First-principles data

Q: What does HSE06 on r²SCAN+rVV10 geometries give for Sc in place of Al paired with a vacancy of N at the 180° domain wall on (10-10) in wurtzite AlN (the zigzag inversion boundary IDB*, charge +1, defect at (0.333, 0.667, 0) and (0.333, 0.667, -0.5) of the non-polar parent's cell, one defect per 93 Å² of wall, wall moving held flat) (remark: not checked against measurements; uncorrected for its images' field, which can attract the wall)?
A: The barrier for the wall to step through the defect (easier direction) is 3.023 eV, the barrier for the wall to step through the defect (harder direction) is 3.345 eV, the highest overall climb for the wall to pass the defect (easier direction) is 3.353 eV and the highest overall climb for the wall to pass the defect (harder direction) is 3.554 eV.